DFT results

Si(100)-p(2×2) + 6.8 HBr/nm², adsorbed on the bare buckled-dimer surface, removal of one surface atom as SiBr2(g), 1.18 nm² cell; r2SCAN+rVV10 (remark: not checked against measurements; a rebuilt layer, which a real surface needn't reach; an upper bound); E_rem, lowest value among the sites found, any ligands sourced from the surface: 1.86 eV
β-Si3N4(0001) surface bearing 6.0 NH2 and 6.0 NH per nm², with 4.0 HCl per nm² adsorbed, removal of one surface atom as NH3(g), 1.50 nm² cell; rev-vdW-DF2//r2SCAN+rVV10 (remark: not checked against measurements; an upper bound); E_rem, lowest value among the sites found, any ligands sourced from the surface: 0.56 eV
initially clean Al(110) after adsorption of 6.7 Br atoms per nm², removal of one surface atom as AlBr3(g), 0.90 nm² cell; RPBE//r2SCAN+rVV10 (remark: not checked against measurements; an upper bound); E_rem, lowest value among the sites found, any ligands sourced from the surface: 0.51 eV
rearranged form of hydroxylated hexagonal La2O3(0001), with OH, after adsorbing 5.0 HF per nm², removal of one surface atom as H2O(g), 1.20 nm² cell; RPBE//r2SCAN+rVV10 (remark: not checked against measurements; a rebuilt layer, which a real surface needn't reach; an upper bound); E_rem, lowest value among the sites found, any ligands sourced from the surface: 0.78 eV
a-InGaZnO4 with surface OH (rearranged structure) after OH → F exchange at 5.2 sites/nm², removal of one surface atom as ZnF2(g), 1.16 nm² cell; rev-vdW-DF2//r2SCAN+rVV10 (remark: not checked against measurements; an upper bound; one patch of a glass that a learned potential made); E_rem, lowest value among the sites found, any ligands sourced from the surface: 3.91 eV
initially bare CoSi2(111), ending in a Si-Co-Si trilayer, after adsorbing 24.6 F per nm², removal of one surface atom as SiF4(g), 1.10 nm² cell; r2SCAN+rVV10 (remark: not checked against measurements; a rebuilt layer, which a real surface needn't reach; an upper bound; r2SCAN+rVV10's magnetism here may be an artefact); E_rem, lowest value among the sites found, any ligands sourced from the surface: 0.09 eV
initially clean Cu(110) after adsorption of 22.3 F atoms per nm², removal of one surface atom as CuF(g), 0.72 nm² cell; rev-vdW-DF2//r2SCAN+rVV10 (remark: not checked against measurements; a rebuilt layer, which a real surface needn't reach; an upper bound); E_rem, lowest value among the sites found, any ligands sourced from the surface: 2.64 eV
initially bare AlN(10-10), after replacing 3.2 N per nm² by 3 Br each, removal of one surface atom as AlBr3(g), 0.93 nm² cell; rev-vdW-DF2//r2SCAN+rVV10 (remark: not checked against measurements; a rebuilt layer, which a real surface needn't reach; an upper bound); E_rem, lowest value among the sites found, any ligands sourced from the surface: 2.63 eV
HF/wz-ZnO(10-10) adsorption system (4.5 molecules nm⁻², initially bare surface), removal of one surface atom as H2O(g), 1.34 nm² cell; r2SCAN+rVV10 (remark: not checked against measurements; a rebuilt layer, which a real surface needn't reach; an upper bound); E_rem, lowest value among the sites found, any ligands sourced from the surface: 1.67 eV
a-TiO2(101) (a = anatase), initially bare, with 2.6 O per nm² each replaced by 2 Br, removal of one surface atom as TiBr4(g), 1.16 nm² cell; HSE06//r2SCAN+rVV10 (remark: not checked against measurements; an upper bound); E_rem, lowest value among the sites found, any ligands sourced from the surface: 4.59 eV
initially bare Si0.5Ge0.5(100), with buckled dimers (p(2×2)), after adsorbing 4.9 HF per nm², removal of one surface atom as GeF4(g), 1.23 nm² cell; HSE06//r2SCAN+rVV10 (remark: not checked against measurements; a rebuilt layer, which a real surface needn't reach; an upper bound; one random arrangement of the alloy); E_rem, lowest value among the sites found, any ligands sourced from the surface: 9.85 eV
initially bare Mo(110), after adsorbing 7.2 Cl per nm², removal of one surface atom as Mo(g), 0.84 nm² cell; rev-vdW-DF2//r2SCAN+rVV10 (remark: not checked against measurements; an upper bound); E_rem, lowest value among the sites found, any ligands sourced from the surface: 7.59 eV
TiN(100) surface carrying 11.2 adsorbed hydrogen atoms per nm², with no adsorbates beforehand, removal of one surface atom as NH3(g), 0.71 nm² cell; rev-vdW-DF2//r2SCAN+rVV10 (remark: not checked against measurements; a rebuilt layer, which a real surface needn't reach; an upper bound); E_rem, lowest value among the sites found, any ligands sourced from the surface: 1.08 eV
InP(110) surface carrying 2.7 adsorbed fluorine atoms per nm², with no adsorbates beforehand, removal of one surface atom as In(g), 1.47 nm² cell; rev-vdW-DF2//r2SCAN+rVV10 (remark: not checked against measurements; a rebuilt layer, which a real surface needn't reach; an upper bound); E_rem, lowest value among the sites found, any ligands sourced from the surface: 4.07 eV
amorphous HfO2 with 6.7 OH per nm², after replacing 6.7 OH per nm² by Cl, removal of one surface atom as HfCl4(g), 1.20 nm² cell; r2SCAN+rVV10 (remark: not checked against measurements; a rebuilt layer, which a real surface needn't reach; an upper bound; one patch of a glass that a learned potential made); E_rem, lowest value among the sites found, any ligands sourced from the surface: 4.69 eV
a-SiO2 with surface OH (rearranged structure) after OH → Cl exchange at 4.1 sites/nm², removal of one surface atom as SiCl4(g), 1.45 nm² cell; rev-vdW-DF2//r2SCAN+rVV10 (remark: not checked against measurements; a rebuilt layer, which a real surface needn't reach; an upper bound; one patch of a glass that a learned potential made); E_rem, lowest value among the sites found, any ligands sourced from the surface: 8.21 eV